First-principles data

Co<sub>6</sub>ZrGe<sub>6</sub> in P6/mmm was studied in r²SCAN, where its energy of the lowest plasmon mode equals 19.58 eV and its width of the hyperbolic frequency range equals 0.19 eV.
AlFe<sub>5</sub>Si<sub>4</sub> in P4/mmm was studied in r²SCAN, where its energy of the lowest plasmon mode equals 23.95 eV and its width of the hyperbolic frequency range equals 0.00 eV.